Simulation summary

Task: estimate the SCAN result for OsK<sub>2</sub>Br<sub>6</sub> (Fm-3m).
Answer: density of states within about 0.2 eV of the Fermi energy 0.581 states/eV per atom, spin polarization near the Fermi level -100 % and maximum local spin moment 1.427 μB

Task: estimate the DFT-LDA result for Cd3Y4Fe2 (P2/m).
Answer: density of states within about 0.2 eV of the Fermi energy 0.999 states/eV per atom, spin polarization near the Fermi level -25.86 % and maximum local spin moment 1.510 μB

Q: What does hybrid DFT (HSE06) give for AgMo (Pmma)?
A: The density of states within about 0.2 eV of the Fermi energy is 0.577 states/eV per atom and the mean carrier speed at the Fermi energy is 5.579 10⁵ m/s.

Q: What does DFT (PBEsol) give for CoRuMo (P6<sub>3</sub>/mmc) (+0.75% uniaxial strain along [1-100])?
A: The density of states within about 0.2 eV of the Fermi energy is 0.668 states/eV per atom, the elastic strain energy is 0.877 meV per atom and the σ (uniaxial, tension positive) is 3.092 GPa.